{"formula": "Pt5Ni4Co", "sg": "P4/mmm", "case": "+5.4% shear deformation between [110] and [001]", "xc": "r²SCAN", "net spin moment [μB/atom]": 0.7}
{"formula": "V5Pd", "sg": "P4/mmm", "xc": "MEAM (force field)", "volume per atom [Å3/atom]": 14}
{"formula": "RbKMg2BiSb", "sg": "Amm2", "xc": "SevenNet-0 (machine-learned potential)", "polycrystalline transverse sound velocity [km/s]": 1.542, "Θ_D (elastic) [K]": 155.3}
{"formula": "tetragonal CHN", "case": "at 2 GPa", "xc": "r2SCAN+D3(BJ)", "lowest zone-centre optic mode frequency (negative when imaginary) [cm-1]": 266.2}